{"formula": "Zr6InAl", "sg": "Pm-3", "case": "neutral In vacancy, 32-atom cell", "xc": "HSE06", "mean density of states in a window of roughly ±0.4 eV centred on EF [states/eV per atom]": 0.907}
{"formula": "cubic V6WSi", "sg": "No. 200", "case": "neutral vacancy on the vanadium sublattice (v_V), 32 atoms per supercell, pure elements as reference", "xc": "PBEsol", "ΔEf [eV]": 3.1}
{"formula": "tetragonal CaZn4Ge3", "sg": "No. 123", "case": "neutral vacancy on the germanium sublattice (V_Ge) (8-fold site), 32-atom supercell", "xc": "r2SCAN", "remark": "doubtful", "mean density of states in a window of roughly ±0.4 eV centred on EF [states/eV per atom]": 0.231}
{"formula": "RhAg2F8", "sg": "C2/m", "case": "(100) surface, 14.5 Å film", "xc": "PBEsol", "work function φ [eV]": 7.0}